Simulation summary

Task: estimate the HISS result for a substitutional B at a Si dangling-bond site with two C and one N back bonds near the nitrided SiO₂/4H-SiC(112̄0) interface (Δz = 0.7 Å into 4H-SiC from interface 2) (remark: one site in one model; not checked against measurements).
Answer: passivation reaction energy (negative if exothermic) exchanging atoms with α-rhombohedral B and Si (Fermi level at mid-gap of 4H-SiC) -0.12 eV